ZnPdYSi2 (space group I-4m2, #119) by DFT-r2SCAN => bulk elastic modulus 124 GPa
weberite-type Na2Te2O7 by G0W0 with spin-orbit coupling => theoretical band-gap energy 3.47 eV
Cd3OsHo4 (space group Im-3m, #229) by DFT-r2SCAN => atomic volume 23.2 Å³/atom
La3Cu2Br2 (space group P-6m2) by DFT-r2SCAN => D_calc 6.16 g/cc, energy above the convex hull of competing phases 42 meV per atom, crystal binding energy relative to isolated atoms 4.15 eV atom⁻¹, density of states at the Fermi level 0.65 per eV per atom
Cs2NaTeBr6 (space group I4/mmm) by r2SCAN+rVV10 => theoretical band-gap energy 0.61 eV
MnK2O2 (space group Immm, #71) by DFT-r2SCAN => D_calc 3.38 g/cc, energy above the convex hull of competing phases 53 meV per atom, crystal binding energy relative to isolated atoms 3.70 eV atom⁻¹
Tl3FeCl5 (space group Cmcm) by r2SCAN+U+rVV10 => total magnetic moment per atom 0.00 μ_B/atom
Ir3Mo (space group Pm-3m, #221) by DFT-PBE => D_calc 19.03 g/cc, energy above the convex hull of competing phases 69 meV per atom, crystal binding energy relative to isolated atoms 7.35 eV atom⁻¹, density of states at the Fermi level 0.81 per eV per atom
MnOF (space group P21/m, #11) by r2SCAN+rVV10 => D_calc 4.54 g/cc, energy above the convex hull of competing phases 64 meV per atom, crystal binding energy relative to isolated atoms 4.83 eV atom⁻¹
MnCrGeO6 (space group Pmn21) by r2SCAN+U => atomic volume 9.4 Å³/atom
FeO (space group P2/m, #10) by r2SCAN+U => formation enthalpy -1.26 eV atom⁻¹ [observed: FeO (wüstite, Fm-3m): formation enthalpy -272 kJ/mol, or -1.41 eV/atom (298.15 K, actual composition about Fe0.95O)]
V3AsN (space group Cmcm, #63) by DFT-r2SCAN => maximum local magnetic moment 0.93 Bohr magnetons, net magnetization 0.00 T, absolute spin polarisation at the Fermi level 0.0 %, energy change from FM to the most stable non-FM ordering -15 meV per magnetic atom
Cr2NiO6 (space group P42/mnm, #136) by r2SCAN+U => D_calc 5.10 g/cc, energy above the convex hull of competing phases 145 meV per atom, density of states at the Fermi level 0.32 per eV per atom
6H-IrSrO3 by DFT-r2SCAN => D_calc 8.57 g/cc, energy above the convex hull of competing phases 37 meV per atom, crystal binding energy relative to isolated atoms 5.30 eV atom⁻¹
FeScH3 (space group Pm-3m, #221) by DFT-r2SCAN => maximum local magnetic moment 1.53 Bohr magnetons, net magnetization 0.00 T, absolute spin polarisation at the Fermi level 0.0 %, energy change from FM to the most stable non-FM ordering -33 meV per magnetic atom
Al2PdS4 (space group I4/m, #87) by r2SCAN+rVV10 => atomic volume 20.2 Å³/atom